When aqueous-phase Si–O bond scission by H3PO4 + H3O⁺ in the SiO2 model cluster SiF3-OSi(OH)3 (microsolvated by 3 additional H2O, c(preassociated etchant) = 1 mol/L, associative path) is calculated with ωB97M-V/SMD//B3LYP-D4 (remark: this method missed its lab check; a structure keeps a stray imaginary mode; the vibrations don't confirm a saddle), the electronic energy of the third transition state relative to the separated reactants (H transfer) is -39.4 kJ/mol.

When the aqueous oxidation of the Ge-Ge bond of Ge(OH)2-Ge on an edge of a ten-atom cage cut from germanium and capped with H, as on a (100) face (a cluster model of germanium) by peracetic acid (3 additional explicit water molecules, 1 M etchant, stepwise oxidation) is calculated with ωB97M-V/SMD//B3LYP-D4 (remark: this method missed its lab check; probably too high, as this functional overestimates saddles with a long O-O bond), the electronic energy of the third transition state relative to the separated reactants (2 Ge-O bonds form, Ge-Ge breaks and O-O breaks) is 29.1 kJ/mol.